Computed values

compound	space group	system	method	remark	E_f [eV]
Pt5Ga3	Cmmm	neutral Pt vacancy (next to 6 Ga and 6 Pt), 32-atom cell, Ga-rich	PBEsol	-	0.38
Ge3Si	P3m1	neutral Si vacancy (site 1 of 3), 36-atom cell, Si-rich	PBE	doubtful	2.33
TaC	P6_3mc, #186	point defect Vac_C^{0} (site 1 of 2), supercell of 32 atoms, under tantalum-rich conditions	PBE	-	1.21
Pd5CdSe	P4/mmm, #123	point defect Se_Cd^{0}, 28-atom supercell, referenced to the pure elements	PET-OMat-S (machine-learned potential)	-	1.25
MgZnSiO4	Imma, #74	point defect Vac_Si^{0}, 28-atom supercell, referenced to the pure elements	MACE-MPA-0 (machine-learned potential)	-	13.08
InGaAl2P4	P3m1	neutral P-on-In antisite, 32-atom cell, from the pure elements	PBEsol	-	1.67
Fe2Ni	I4/mmm, #139	point defect N_i^{0}, supercell of 27 atoms, under nickel-rich conditions	PET-OMat-S (machine-learned potential)	-	-0.06
Hf3Si3N8	R3	neutral H interstitial, 28-atom cell, from the pure elements	r²SCAN	doubtful: it includes the strain energy of another functional's geometry	1.66
ordered ZnSe0.5Te0.5	Pm, #6	point defect Vac_Te^{0} (site 1 of 3), 24-atom supercell, referenced to the pure elements	PBEsol	-	3.20
NbFeSb	F-43m	neutral Cu interstitial, 24-atom cell, from the pure elements	SevenNet-l3i5 (machine-learned potential)	-	1.27
CuPt-ordered Ga0.5Al0.5As	R3m, #160	point defect Vac_As^{0} (next to 3 Al and 1 Ga), 28-atom supercell, referenced to the pure elements	SevenNet-l3i5+D3(BJ) (machine-learned potential)	-	3.31
ordered W0.5Mo0.5Si2	C2/m, #12	point defect Vac_Mo^{0}, 36-atom supercell, referenced to the pure elements	PBEsol	-	3.87
Cu3TeS3Cl	Cm	neutral Te vacancy, under +0.5% of biaxial strain in the (11-20) plane, 32-atom cell, from the pure elements	PET-MAD-S 1.6 (machine-learned potential)	-	2.07
Sn2GeSi3N8	Pm, #6	point defect Si_Sn^{0} (site 2 of 2), 28-atom supercell, referenced to the pure elements	PBE	doubtful: it includes the strain energy of another functional's geometry	-4.03
chalcopyrite-type ZnGeP2	-	point defect Cu_i^{0}, 32-atom supercell, referenced to the pure elements	LDA	-	1.89
alpha-Ge3N4	-	point defect Vac_N^{0} (site 1 of 4), supercell of 28 atoms, under nitrogen-rich conditions	SevenNet-0 (machine-learned potential)	-	2.09
IrPtGeSi	Pmc2_1, #26	point defect N_i^{0}, 32-atom supercell, referenced to the pure elements	PBE	doubtful: it includes the strain energy of another functional's geometry	2.98
TiO2-II	-	point defect Vac_O^{0}, supercell of 24 atoms, under oxygen-rich conditions	r²SCAN	-	5.91
SrHBr	P4/nmm, #129	point defect Br_i^{0}, 24-atom supercell, referenced to the pure elements	AM05	doubtful: it includes the strain energy of another functional's geometry	0.81
TiPt3SSe7	Pm, #6	point defect Vac_Se^{0} (site 1 of 7), 24-atom supercell, referenced to the pure elements	PBE+D3(BJ)	-	1.85
IrCu5Al6	Pmmm, #47	point defect Vac_Cu^{0} (next to 8 Al), 24-atom supercell, referenced to the pure elements	r²SCAN	-	0.10
cubic Li3Bi	Fm-3m	neutral Bi vacancy, 32-atom cell, Li-rich	PBE	-	0.77
MnSb2Se4	P-1, #2	point defect Sb_i^{0}, 28-atom supercell, referenced to the pure elements	r²SCAN+rVV10	not the ground state; doubtful: it includes the strain energy of another functional's geometry	1.67
GeSi6C6Sn	Cm, #8	point defect Vac_Si^{0} (site 3 of 6), 42-atom supercell, referenced to the pure elements	revPBE	doubtful: it includes the strain energy of another functional's geometry	5.82
C15 ZrMo2	Fd-3m	neutral Mo-on-Zr antisite, 24-atom cell, Zr-rich	PBEsol	-	1.88
Rb3TaO8	I-42m, #121	point defect Vac_Rb^{0} (8-fold site), 24-atom supercell, referenced to the pure elements	MACE-MPA-0 (machine-learned potential)	-	3.11
Na2Zn3Te4	P-43m, #215	point defect Vac_Na^{0} (site 1 of 2), 36-atom supercell, referenced to the pure elements	PBE	-	1.68
PdTe2	Pa-3, #205	point defect Vac_Pd^{0}, supercell of 24 atoms, under tellurium-rich conditions	r²SCAN+rVV10	doubtful: it includes the strain energy of another functional's geometry	0.21
HfNbCN	R3m, #160	point defect Vac_N^{0}, 28-atom supercell, referenced to the pure elements	LDA	-	2.97
InAl2Sb3	P1, #1	point defect Al_In^{0} (site 2 of 2), 24-atom supercell, referenced to the pure elements	r²SCAN	-	-0.05
CuBiOTe	P4/nmm, #129	point defect Vac_Bi^{0}, 32-atom supercell, referenced to the pure elements	PBE	-	0.18
SrN2	I4/mmm, #139	point defect Vac_Sr^{0}, supercell of 24 atoms, under nitrogen-rich conditions	PBEsol	doubtful: it includes the strain energy of another functional's geometry	0.94